Computed values

| formula | space group | system | functional | remark | surface energy per unit area [J/m²] |
|---|---|---|---|---|---|
| SnO2 | Fd-3m, No. 227 | (001) face, 6.7 Å thick film | rigid-ion Morse (force field) | - | 1.31 |
| YFeF6 | C2/m, No. 12 | (100) face, 10.5 Å thick film | DFT (LDA) | doubtful: it includes the strain energy of another functional's geometry | 1.06 |
| Ag2Cu3 | P4/mmm, No. 123 | (100) face, 6.9 Å thick film | HISS | doubtful: it includes the strain energy of another functional's geometry | 1.13 |
| NaIrS2 | P-3m1, No. 164 | (11-20) face, 3.6 Å thick film | PET-OMat-S+D3(BJ) (machine-learned potential) | - | 1.08 |
| YScAsTe | R3m, No. 160 | (11-20) face, 4.0 Å thick film | r²SCAN+D3(BJ)-ATM | - | 1.09 |
| La3PAs2 | Immm, No. 71 | (001) face, 12.9 Å thick film | DFT-r2SCAN | - | 1.18 |
| Ni4Au2Sn7 | C2/m | (100) surface, 13.2 Å film | DFT-r2SCAN | - | 0.90 |
| LaScNiP2 | P63mc | (10-10) surface, 6.9 Å film | DFT-HSE06 | doubtful: it includes the strain energy of another functional's geometry | 1.69 |